First-principles data

Within r2SCAN+U, a monoclinic Ba₂CoSi₂O₇(010) slab (outermost layer 2 Ba, subsurface 2 O) is found to have a shift of the outer Ba atoms toward the vacuum, relative to the slab midplane of -0.36 Å.
Within r2SCAN, a ScRhSi₂(100) slab (Pnma, no. 62) (outermost layer Si (out of ScSi), subsurface Sc (out of ScSi), Rh, Si, Si, Rh and ScSi) is found to have a work function φ of 3.94 eV.
Within HSE06, the (010) surface of Sr2InNbO6 (P21/c) (ending in O over O and Sr, from the bulk band edges) is found to have an EA of 2.28 eV.
Within r2SCAN+rVV10, a TlGaI₄(100) slab (P2₁/c, no. 14) (outermost layer 2 I, subsurface Tl) is found to have a γ_surf of 0.15 J/m2.